Simulation summary

crystal & space group & functional & hole effective mass (harmonic mean over directions) [m_e] \\
\hline
rock-salt LiCl & Fm-3m & LDA & 1.197 \\